Computed values

CdO (P6_3/mmc, hexagonal); LDA (remark: doubtful: it includes the strain energy of another functional's geometry); energy relative to zinc blende 294.9 meV atom⁻¹
SbScSe2Te (R3m); PET-OMAD-S+D3(BJ) (machine-learned potential); formation enthalpy -0.80 eV/atom
Cu2CoMnO4 (I-4m2, tetragonal), +1% biaxial strain parallel to (001); GGA-PBEsol (remark: doubtful); D(E) averaged from about 0.2 eV below to about 0.2 eV above E_F 0.455 states/eV per atom; spin polarization ratio near the Fermi energy 26.78 %
ordered In0.5Ga0.5Se0.25Te0.75 (Pmm2, orthorhombic), +4.5% shear, axes [001] and [100]; GGA-PBE; theoretical VBM–CBM gap 0.00 eV